We ran rev-vdW-DF2//r2SCAN+rVV10 on the reaction Si-H* + ZrI4 → Si-ZrI3* + HI (ligand exchange on a hydrogen-ended surface) on Si(100)-(2×1), with one H on each dimer atom (1.18 nm² cell) (remark: not checked against measurements) and found that its activation energy Ea measured from the adsorbed state is 1.52 eV, its transition state energy ETS referenced to the non-interacting reactants is 1.00 eV, its E(TS) − E(adsorbed products) is 0.02 eV and its overall energy barrier including desorption (largest rise from any state to a subsequent one) is 1.65 eV.
We ran DD-r2SCAN on a niobium-on-gallium substitution in gallium(III) phosphide (most stable geometry for each charge state) (remark: the spin is unsure; not checked against measurements) and found that its min eig(Pij), elastic dipole tensor, q = -1, EF − E_VBM = 0 (positive for expansion) is 2.9 eV, its intermediate principal value of the elastic dipole tensor (positive = expansive) for charge state -1, Fermi level at the VBM is 2.9 eV and its largest eigenvalue of the defect force-dipole tensor at charge -1, with the Fermi level at the valence band edge (positive when the defect expands the lattice) is 5.5 eV.